Calculated properties

* RbAuC2 (P4/mmm, No. 123), (1 1 0) face, 12.6 Å slab: HSE06 calculated energy gap 3.02 eV
* MgNiSi (Pnma, No. 62), (0 1 0) face, 9.9 Å slab: HSE06 calculated energy gap 0.00 eV